First-principles data

cubic Y2O3 (Ia-3), Y vacancy defect, on the Y site with 6 O neighbours at a mean 2.28 Å, net spin 2 μB at charge +1 and 1 μB at charge 0
functional: DFT-r2SCAN
remark: from an extrapolated curve; such values missed their lab check
relaxation energy in charge state +1, from the equilibrium geometry of charge state 0: 0.52 eV
electron–phonon coupling strength (Huang–Rhys factor) in charge state +1, from the geometry of charge state 0: 9.9